Task: estimate the PBEsol result for cubic barium titanate in Pm-3m (shear strain of +0.75% between the [110] and [001] directions).
Answer: mean distance to the nearest neighbour 2.154 Å, shortest distance from O to its first shell of neighbours 1.991 Å and longest distance from O to its first shell of neighbours 1.991 Å

Q: What does PBEsol give for C4Nb2VW in Pmm2 (same cell size and shape as TaNb2WC4)?
A: The mean distance to the nearest neighbour is 2.223 Å and the mean distance from the V site to its 6 nearest neighbours is 2.201 Å.

Q: What does PBE+D3(BJ) give for SnO (tin monoxide) in Pmn21 (uniaxial strain ∥ [001]: +2%, transverse dimensions constant)?
A: The mean distance to the nearest neighbour is 2.147 Å, the shortest distance from O to its first shell of neighbours is 2.147 Å and the longest distance from O to its first shell of neighbours is 2.160 Å.

Task: estimate the PBEsol result for COPbV in P3m1 (shear strain of +1.5% between the [1-100] and [0001] directions).
Answer: mean distance to the nearest neighbour 1.934 Å, shortest distance from O to its first shell of neighbours 1.642 Å and longest distance from O to its first shell of neighbours 1.642 Å

Task: estimate the r2SCAN result for Sn7Ge3Si6 in Pm (+3% biaxial strain in the (010) plane, other dimensions held).
Answer: mean distance to the nearest neighbour 2.576 Å, shortest distance from Ge to its first shell of neighbours 2.538 Å and longest distance from Ge to its first shell of neighbours 2.786 Å

Task: estimate the PBEsol result for a two-dimensional (2D) nanosheet of NbSSe (ε_biax = -3% in plane).
Answer: mean distance to the nearest neighbour 2.478 Å, height between the outermost atoms 3.294 Å, shortest distance from S to its first shell of neighbours 2.430 Å and longest distance from S to its first shell of neighbours 2.430 Å

Task: estimate the PBEsol result for PdPtGeSi in Pm (+1.5% biaxial strain in the (001) plane, other dimensions held).
Answer: mean distance to the nearest neighbour 2.473 Å, shortest distance from Si to its first shell of neighbours 2.416 Å and longest distance from Si to its first shell of neighbours 2.971 Å

Task: estimate the PBE result for PbGePBi in R3m (on the lattice of PbSnPBi).
Answer: mean distance to the nearest neighbour 2.762 Å and mean distance from the Ge site to its 4 nearest neighbours 2.834 Å

Q: What does PBEsol give for AlAsIn2Sb2 in P3m1 (same cell size and shape as Ga2AlAsSb2)?
A: The mean distance to the nearest neighbour is 2.561 Å and the mean distance from the In site to its 4 nearest neighbours is 2.642 Å.

Q: What does PBEsol give for Co6TaW in P4/mmm (-3.6% (001) biaxial strain, out-of-plane dimension fixed)?
A: The mean distance to the nearest neighbour is 2.432 Å, the shortest distance from Ta to its first shell of neighbours is 2.432 Å and the longest distance from Ta to its first shell of neighbours is 2.503 Å.

Task: estimate the PBEsol result for CsCl-type osmium monosilicide (shear strain of +1.5% between the [110] and [001] directions).
Answer: mean distance to the nearest neighbour 2.527 Å, shortest distance from Si to its first shell of neighbours 2.527 Å and longest distance from Si to its first shell of neighbours 2.563 Å

Q: What does PBE give for Co4NiSi4V3 in Pm (-2.4% (001) biaxial strain, out-of-plane dimension fixed)?
A: The mean distance to the nearest neighbour is 2.288 Å, the shortest distance from V to its first shell of neighbours is 2.456 Å and the longest distance from V to its first shell of neighbours is 3.062 Å.

Task: estimate the PBEsol result for Cu4HN in P-43m (same cell size and shape as Cu4NF).
Answer: mean distance to the nearest neighbour 1.842 Å and mean distance from the H site to its 4 nearest neighbours 1.828 Å

Q: What does PBEsol give for Ba3O9Ti2Zr in Pmm2 (uniaxial strain ∥ [010]: -2.4%, transverse dimensions constant)?
A: The mean distance to the nearest neighbour is 2.100 Å, the shortest distance from Ti to its first shell of neighbours is 1.830 Å and the longest distance from Ti to its first shell of neighbours is 2.032 Å.

Task: estimate the PBE result for TlSrLaWO6 in F-43m (on the lattice of KSrLaWO6).
Answer: mean distance to the nearest neighbour 2.203 Å and mean distance from the Tl site to its 12 nearest neighbours 3.050 Å

Q: What does PBEsol give for InO3Y in P3m1 (same cell size and shape as LaYO3)?
A: The mean distance to the nearest neighbour is 2.290 Å and the mean distance from the In site to its 7 nearest neighbours is 2.454 Å.

Task: estimate the PBEsol result for CdSiO3 (cadmium metasilicate) in R32 (same cell size and shape as ZnSiO3).
Answer: mean distance to the nearest neighbour 1.814 Å and mean distance from the Cd site to its 3 nearest neighbours 2.025 Å

Q: What does PBEsol give for Al5RuW2 in P4/mmm (shear strain of +3.38% between the [100] and [001] directions)?
A: The mean distance to the nearest neighbour is 2.683 Å, the shortest distance from Al to its first shell of neighbours is 2.682 Å and the longest distance from Al to its first shell of neighbours is 2.881 Å.

Task: estimate the r2SCAN result for BiLiO6Te in Imma (+1.5% (001) biaxial strain, out-of-plane dimension fixed).
Answer: mean distance to the nearest neighbour 2.021 Å, shortest distance from O to its first shell of neighbours 1.918 Å and longest distance from O to its first shell of neighbours 2.109 Å

Task: estimate the rev-vdW-DF2 result for B2NSb in Imm2 (same cell size and shape as B2NAs).
Answer: mean distance to the nearest neighbour 1.566 Å and mean distance from the Sb site to its 3 nearest neighbours 1.993 Å

Task: estimate the rev-vdW-DF2 result for Ge2Y2Te5 in P-3m1 (on the lattice of Ge2Sb2Te5).
Answer: mean distance to the nearest neighbour 2.975 Å and mean distance from the Y site to its 6 nearest neighbours 3.072 Å

Task: estimate the PBEsol result for O6PtSr2Te in I4/m (same cell size and shape as Sr2NiTeO6).
Answer: mean distance to the nearest neighbour 2.098 Å and mean distance from the Pt site to its 6 nearest neighbours 1.997 Å

Task: estimate the PBEsol result for SnSiO4 in P63mc (on the lattice of SiGeO4) (remark: doubtful).
Answer: mean distance to the nearest neighbour 1.591 Å

Q: What does PBEsol give for AlGeLaO6Ti in F-43m (same cell size and shape as LaSnAlTiO6)?
A: The mean distance to the nearest neighbour is 2.061 Å and the mean distance from the Ge site to its 12 nearest neighbours is 2.711 Å.